formula  method  remark  lowest hopping diffusion barrier [eV]
a single Mg adatom on 4H-SiC(0001), with one H on each top Si atom  DFT (PBEsol)  the same calculation in r2SCAN+rVV10 missed its lab check on barriers; a barrier under about 0.01 eV isn't resolved  0.007
Rh_1 on Nb(110)  r²SCAN+rVV10  this method missed its lab check on barriers  0.490
individual Nb atom on an uncovered TaC(100) substrate  rev-vdW-DF2  the same calculation in r2SCAN+rVV10 missed its lab check on barriers  0.176
a single C adatom on bare InP(110)  HSE06//r²SCAN+rVV10  the same calculation in r2SCAN+rVV10 missed its lab check on barriers; the adatom is metastable, as it's lower once it enters or rearranges the surface; it may sink or react before it hops  1.312
O_1 on Al(110)  r²SCAN+rVV10  this method missed its lab check on barriers  0.942
Sn_1 on Pd(111)  RPBE  the same calculation in r2SCAN+rVV10 missed its lab check on barriers; the slab's magnetism may be an artefact  0.123
Nb monomer on monolayer MoSe2  HSE06//r²SCAN+rVV10  the same calculation in r2SCAN+rVV10 missed its lab check on barriers  0.623
Si_1 on Zn(0001)  DFT (PBEsol)  the same calculation in r2SCAN+rVV10 missed its lab check on barriers  0.144